Simulation summary

Within transition-state theory on optB88-vdW//r2SCAN+rVV10, the reaction MoF6 → MoF5* + F* (with further changes of bonds) on bare (001) face of TiSi2 in the C54 structure (Strukturbericht notation) (1.57 nm² cell, gas at 10 Pa) (remark: r2SCAN+rVV10 missed its lab check on sticking probabilities; a lower, reacted state exists; an upper limit; includes a rearrangement of the surface; no saddle was found; other bonds change too; the adsorbed molecule has a nearly broken bond; the slab has a lower form) is found to have a lg(r_net / s⁻¹) per site, competing pathways excluded, T = 150 °C of 4.2, a lg(r_net / s⁻¹) per site, competing pathways excluded, T = 250 °C of 4.2, a lg(r_net / s⁻¹) per site, competing pathways excluded, T = 350 °C of 4.2 and a lg(r_net / s⁻¹) per site, competing pathways excluded, T = 450 °C of 4.1.
Within rev-vdW-DF2//r2SCAN+rVV10, AlCl3 adsorbed on the clean, buckled-dimer Ge(100)-p(2×2) surface (coverage 0.78 per nm², intact) (remark: the same calculation in r2SCAN+rVV10 missed its lab check) is found to have a ΔE_ads relative to ½ Al2Cl6(g) of -0.92 eV.